{"formula": "α-quartz SiO2", "sg": "P3221", "case": "C on Si's site next to Hf on Si's site, charge 0, C1 symmetry, local vibrational mode: the 3rd highest of 5, in a phonon gap", "xc": "PBEsol at r²SCAN's lattice", "remark": "its lab check passed, but had no case like this; the structure may be metastable in r2SCAN", "wave number within the harmonic approximation [1/cm]": 953}
{"formula": "bare Si(100), with buckled dimers (p(2×2))", "case": "band of the C-C stretch of CH3 bonded to C (one mode per cell) at the reacting site after the step Hf(NEtMe)4 → Hf(NEtMe)3* + NEtMe*, 1.2 nm² cell", "xc": "rev-vdW-DF2", "remark": "the product may have lower forms", "wave number (harmonic) [1/cm]": 1024}